Calculated properties

## AsH3 on 2×1-reconstructed Si0.5Ge0.5(100) with both atoms of each dimer capped by one Cl, coverage 0.82 per nm², intact
r²SCAN+rVV10 results
remark: one random arrangement of the alloy
minimum non-bonding separation of adsorbate As from surface Cl: 3.61 Å
largest adsorption-induced change in As-H bond length: -0.001 Å